{"compound": "Al4RuCo7Ta4", "space_group": "P-43m, cubic", "method": "HSE06", "remark": "doubtful: it includes the strain energy of another functional's geometry", "formation energy referenced to the Fm-3m phases of TaCo2Al and TaRu2Al [meV/atom]": 25.52}